crystal  symmetry  theory  result
Ni2IrGe  P4/mmm  r²SCAN  spectral extent of optical hyperbolicity 0.00 eV; mean interband ε″ (800–2500 nm) 49
Mg8RuAu2  #71  r²SCAN  interband contribution to ε_2 at 0.5 eV 77; interband contribution to ε_2 at 0.75 eV 43; interband contribution to ε_2 at 1 eV 32; interband contribution to ε_2 at 1.25 eV 30; interband contribution to ε_2 at 1.5 eV 26; interband contribution to ε_2 at 2 eV 20